Simulation summary

When Sc2S3 (space group Fddd) is calculated with DFT-r2SCAN, the εs is 20.

We ran DFT-PBEsol on Ag2PbGeCl6 (space group No. 146) and found that its εs is 25.

We ran DFT-PBEsol on CsGaS2-mC16 and found that its εs is 9.

We ran DFT-PBEsol on LaSeO3F (space group No. 2) (under uniaxial strain of -3% in the [001] direction) and found that its εs is 9.

We ran DFT-PBEsol on MgCd4Te5 (space group No. 119) (remark: doubtful) and found that its εs is 11.

When NaLiSc2Te4 (space group I-4) is calculated with DFT-PBEsol, the εs is 8.

When GeN (space group Pnnm) is calculated with r2SCAN+D3(BJ), the εs is 10.

We ran DFT-r2SCAN on BaMg2SeS2 (space group No. 71) (under uniaxial strain of +1.5% in the [001] direction) and found that its εs is 14.

When Sc2AlF9 (space group No. 164) is calculated with DFT-r2SCAN, the εs is 6.

When CaLa2SnO6 (space group R3) is calculated with DFT-r2SCAN, the εs is 25.

When CsYHgF6 (space group No. 149) is calculated with DFT-PBEsol, the εs is 7.

We ran DFT-PBEsol on Zn3TeS2 (space group No. 24) (remark: doubtful) and found that its εs is 18.

We ran DFT-PBEsol on ZnCdTe2 (space group Pmn21) (remark: doubtful) and found that its εs is 12.

When Ag2ScF5 (space group No. 71) is calculated with DFT-r2SCAN, the εs is 9.

When NaLaBi2O6 (space group R3) is calculated with DFT-PBEsol (remark: doubtful), the εs is 27.

When ScAl2F9 (space group P-3m1) is calculated with DFT-PBEsol, the εs is 6.